Calculations on a carbon atom occupying a boron lattice site (CB) in Hf$_{4}$In$_{2}$BN (P$\bar{3}$m1, trigonal) (1 out of 4) with rev-vdW-DF2 yield an average DOS within approximately ±0.4 eV of the Fermi level of 0.352 states/eV per atom.
With r2SCAN+SOC, we obtain for a phosphorus atom occupying a silicon lattice site (PSi) (site 5 of 8) in GeSi$_{8}$C (Imm2, orthorhombic) (1 out of 40) an average DOS within approximately ±0.4 eV of the Fermi level of 0.126 states/eV per atom.
With DFT (PBEsol), we obtain for a neutral Sb vacancy in PdCu4Sb (F-43m) (24-atom cell) an average DOS within approximately ±0.4 eV of the Fermi level of 0.409 states/eV per atom.
With DFT (PBEsol), we obtain for CuAu$_{3}$In$_{8}$ (P422, tetragonal) an average DOS within approximately ±0.4 eV of the Fermi level of 0.346 states/eV per atom, a highest Γ-point phonon frequency of the simulation cell of 168.8 cm^-1 and an energy of mixing ΔE$_{mix}$ (reference states: AuIn$_{2}$ and CuIn$_{2}$, both in space group I4/mcm) of -3.401 meV atom⁻¹.
With DFT (PBEsol), we obtain for a tungsten atom occupying a palladium lattice site (WPd) (4-fold site) in Pd$_{2}$Si (P31m, trigonal) (1 out of 18) an average DOS within approximately ±0.4 eV of the Fermi level of 0.349 states/eV per atom.
Calculations on RuPtAl$_{4}$ (R$\bar{3}$m, rhombohedral) with r2SCAN meta-GGA yield an average DOS within approximately ±0.4 eV of the Fermi level of 0.434 states/eV per atom.
With OFR2, we obtain for a neutral Pd vacancy (site 1 of 5) in MgMnPd14 (P4/mmm) (32-atom cell) an average DOS within approximately ±0.4 eV of the Fermi level of 1.163 states/eV per atom, a spin polarization near E$_{F}$ of -2.08 % and a largest atomic spin magnetic moment of 4.054 Bohr magnetons.
With r2SCAN meta-GGA, we obtain for CuNi2Au3Ag3In6 (R3) an average DOS within approximately ±0.4 eV of the Fermi level of 0.391 states/eV per atom and an energy of mixing ΔE$_{mix}$ (reference states: NiAuAgIn$_{2}$ and CuAuAgIn$_{2}$, both in space group P3m1) of -2.942 meV atom⁻¹.
Calculations on BaNi$_{2}$P$_{4}$ (I4/mmm, tetragonal) with SOGGA yield an average DOS within approximately ±0.4 eV of the Fermi level of 0.376 states/eV per atom.
Calculations on Au substituting for Zn in Ti3WZn2 (P4/mmm) (1 in 8) with HSEsol yield an average DOS within approximately ±0.4 eV of the Fermi level of 0.599 states/eV per atom.
With DFT (PBEsol), we obtain for a copper atom occupying a cobalt lattice site (CuCo) in FeCoPtNi (Pmmm, orthorhombic) (25% Cu doping) an average DOS within approximately ±0.4 eV of the Fermi level of 0.808 states/eV per atom, a spin polarization near E$_{F}$ of -42.97 %, a total magnetization of the cell of 20.8 Bohr magnetons and a largest atomic spin magnetic moment of 2.888 Bohr magnetons.
With DFT (PBEsol), we obtain for Sc$_{6}$Mn$_{3}$AlGa$_{2}$C$_{3}$ (C2/m, monoclinic) an average DOS within approximately ±0.4 eV of the Fermi level of 0.453 states/eV per atom and an energy of mixing ΔE$_{mix}$ (reference states: Sc$_{2}$MnGaC and Sc$_{2}$MnAlC, both in space group P4/mmm) of -0.813 meV atom⁻¹.
With HSE06 hybrid DFT, we obtain for HfRhP (P31m, trigonal) an average DOS within approximately ±0.4 eV of the Fermi level of 0.323 states/eV per atom.
Calculations on W substituting for Hf (13-fold site) in Hf5Te4 (I4/m) (1 in 15) with optB88-vdW yield an average DOS within approximately ±0.4 eV of the Fermi level of 0.521 states/eV per atom.
Calculations on a neutral zinc monovacancy (VZn) in Sc$_{4}$IrPt$_{2}$Zn (R$\bar{3}$m, rhombohedral) (cell size N$_{atoms}$ = 32) with r2SCAN+SOC yield an average DOS within approximately ±0.4 eV of the Fermi level of 0.460 states/eV per atom.
Calculations on a neutral zinc monovacancy (VZn) in ScPdZn$_{4}$ (F$\bar{4}$3m, cubic) (cell size N$_{atoms}$ = 24) with SG4 (remark: doubtful) yield an average DOS within approximately ±0.4 eV of the Fermi level of 0.591 states/eV per atom.